First-principles data

VNi15Al4 (P4/mmm) was studied in r²SCAN, where its spontaneous magnetization equals 0.14 T and its degree of spin polarisation at the Fermi energy equals -64 %.
monoclinic Zn7Al5 (C2/m) was studied in r²SCAN, where its closest Zn–Al contact distance equals 2.58 angstrom and its nearest-neighbour spacing d(Zn–Zn) equals 2.69 angstrom.
Within r²SCAN, cubic Ca4Ru6O19 (I23) is found to have an average partial charge on calcium by Bader partitioning of 1.65 e, an average partial charge on ruthenium by Bader partitioning of 2.13 e and an average partial charge on oxygen by Bader partitioning of -1.02 e.
Within HSE, CdPSe2S (C2/m) is found to have a calculated smallest direct gap of 2.79 eV and a calculated electronic band gap Eg with SOC included of 2.28 eV.
Within r²SCAN, orthorhombic cesium magnesium phosphate (Pnma) is found to have a zz component of the Cs electric-field-gradient tensor in its principal axis system of 2.46 ×10²¹ V/m², a Cs-site field-gradient asymmetry parameter of 0.26, a Cs quadrupolar coupling constant CQ (absolute value) of 0.204 MHz, a highest Cs NQR frequency of 0.044 MHz, a zz component of the Mg electric-field-gradient tensor in its principal axis system of -0.41 ×10²¹ V/m² and a Mg-site field-gradient asymmetry parameter of 0.63.
Within r²SCAN, cubic MgHfNiCu (F-43m) (remark: metallic, and in good metals electrons carry most of the heat) is found to have a Pugh's ductility index (B/G) of 2.28, a vl of 4.74 km s⁻¹, a transverse sound velocity of 2.49 km s⁻¹, a Debye sound velocity vD of 2.79 km s⁻¹, a Debye temp. of 335 K and a minimum lattice thermal conductivity κ_min of 0.88 W/m-K.
monoclinic Rb2YNpTe4 (P2/m) was studied in r2SCAN+rVV10, where its energy above hull (E_hull) equals 3 meV/atom, its E_coh equals 4.16 eV atom⁻¹, its crystal density equals 5.53 g/cm^3 and its ΔEf with SOC equals -1.508 eV atom⁻¹.
Within r2SCAN shifted to the HSE06 gap, NaYSi2O6 (C2/c) is found to have a n(0) of 1.65, a high-frequency dielectric constant of 2.74, a refractive index at a wavelength of 589 nm of 1.67, a birefringence in the long-wavelength limit of 0.014, a Δn(589 nm) of 0.015 and a V-number of 67.